DFT results

Q: What does transition-state theory on HSE06-D3(BJ)//r²SCAN+rVV10 give for the reaction H2O(g) → OH* + H* (dissociative adsorption) at the two atoms of the upper terrace's last dimer (bare Si and bare Si) on clean Si(001)-(2×1) surface with rebonded SB step edges (4.73 nm² surface cell) (remark: r2SCAN+rVV10 missed its lab check on barriers; the steps were kept buckled, though a level form with spins is lower in some methods)?
A: The log10(rate/s⁻¹) per free site from the gas at 1 Torr, 600 °C is 4.7, the log10(rate/s⁻¹) per free site from the gas at 1 Torr, 800 °C is 4.3, the log10(rate/s⁻¹) per free site from the gas at 1 Torr, 1000 °C is 4.0, the log10 of the rate constant in s⁻¹ from the adsorbed state at 400 °C is 9.6, the log10 of the rate constant in s⁻¹ from the adsorbed state at 600 °C is 10.3 and the log10 of the rate constant in s⁻¹ from the adsorbed state at 800 °C is 10.8.